Calculations on a 2D form of PdN₂O₆ (#14) (2-layer-thick film) with r2SCAN+rVV10 yield a valence band maximum below the vacuum level of 7.2 eV. Calculations on the (010) AcLaS₄ surface (#8) (10.3 Å thick film) with SCAN yield a valence band maximum below the vacuum level of 4.9 eV. With GGA-PBEsol, we obtain for a sheet of MgBrAt (C2/m) (2 layers) a valence band maximum below the vacuum level of 5.8 eV. Calculations on the neutral Vac_{I} defect (site 2 of 2) in a sheet of ZrI₂ (36-atom supercell) with HSE06 (remark: doubtful) yield a valence band maximum below the vacuum level of 4.1 eV. Calculations on the (112̄0) SrAg₂Te₂ surface (#164) (13.9 Å thick film) with HISS yield a valence band maximum below the vacuum level of 5.1 eV. With r²SCAN, we obtain for the (010) KZrSe₂F surface (#11) (5.7 Å thick film) a valence band maximum below the vacuum level of 5.0 eV. With r²SCAN, we obtain for the (11-20) surface of Ga4N3P (R3m) (5.0 Å film) a valence band maximum below the vacuum level of 5.3 eV. Calculations on the (101̄0) NiAs-type BaO surface (16.2 Å thick film) with HISS yield a valence band maximum below the vacuum level of 2.8 eV. As measured, BaO (Fm-3m) has an ionisation energy of 5 eV (photoemission threshold). With BEEF-vdW, we obtain for a 2D form of AlBiSe a valence band maximum below the vacuum level of 4.6 eV. Calculations on the (101̄0) CaAuSb surface (#186) (8.1 Å thick film) with SG4 yield a valence band maximum below the vacuum level of 4.1 eV. With PBEsol+D3, we obtain for a sheet of InGa2Te3 (Cm) (2 layers) a valence band maximum below the vacuum level of 4.8 eV. With HSE06, we obtain for the (11-20) surface of Na3LuCl6 (R-3) (14.0 Å film) a valence band maximum below the vacuum level of 8.0 eV.